Calculated properties

Within vdW-DF, a sheet of GeBiSbTe4 (space group R3m) (1 layer) (remark: doubtful: it includes the strain energy of another functional's geometry) is found to have a formation energy of -0.08 eV/atom.

monoclinic GeSSe3Sn (space group Pm, no. 6) was studied in optB88-vdW, where its formation energy equals -0.27 eV/atom.

Within GGA-PBEsol, rhombohedral S4Sn3Te4Ti (space group R3m, no. 160) is found to have a formation energy of -0.43 eV/atom.

Within DFT-LDA, a 2D slab of monoclinic O3Pb2Sn (space group P2_1/m, no. 11) (1L) is found to have a formation energy of -1.29 eV/atom.

monoclinic Cd3MgO6Zn2 (space group C2, no. 5) was studied in revPBE+D3(BJ) (remark: doubtful: it includes the strain energy of another functional's geometry), where its formation energy equals -1.32 eV/atom.

monoclinic O4SiSn (space group P2_1, no. 4) was studied in GGA-PBE (remark: doubtful: it includes the strain energy of another functional's geometry), where its formation energy equals -2.00 eV/atom.

Within DFT-LDA, monoclinic Pb2S3Sn (space group P2_1/m, no. 11) (remark: doubtful: it includes the strain energy of another functional's geometry) is found to have a formation energy of -0.55 eV/atom.

Measurements on TiO2 (P42/mnm) find a formation enthalpy of -945 kJ/mol (rutile, 298 K). Within AM05, rutile TiO2 (space group P42/mnm) (remark: doubtful: it includes the strain energy of another functional's geometry) is found to have a formation energy of -3.10 eV/atom.

orthorhombic Al4AsP3 (space group Amm2, no. 38) was studied in GGA-PBE, where its formation energy equals -0.59 eV/atom.

A 2D slab of rhombohedral Sb2S3 (antimony sulfide) (space group R-3m, no. 166) (1L) was studied in r2SCAN+D4 (remark: doubtful: it includes the strain energy of another functional's geometry), where its formation energy equals -0.26 eV/atom.

A sheet of NbSe2 (space group P63/mmc) (1 layer) was studied in PET-MAD-S 1.6 (machine-learned potential) (remark: doubtful: it includes the strain energy of another functional's geometry), where its formation energy equals -0.96 eV/atom.

tetragonal FHNa2 (space group P4/mmm, no. 123) was studied in PBEsol+D3(BJ) (remark: doubtful: it includes the strain energy of another functional's geometry), where its formation energy equals -1.52 eV/atom.

A sheet of Ge2P2Te (space group P-3m1) (1 layer) was studied in rSCAN (remark: doubtful: it includes the strain energy of another functional's geometry), where its formation energy equals 0.14 eV/atom.

orthorhombic AlGaInP3 (space group C222_1, no. 20) was studied in GGA-PBEsol, where its formation energy equals -0.38 eV/atom.

Within PET-OMAD-S (machine-learned potential), a 2D slab of trigonal Hf3S8Zr (space group P-3m1, no. 164) (1L) (remark: doubtful: it includes the strain energy of another functional's geometry) is found to have a formation energy of -1.59 eV/atom.

cubic Ca2GeHfO6 (space group Fm-3m, no. 225) was studied in GGA-PBEsol, where its formation energy equals -2.89 eV/atom.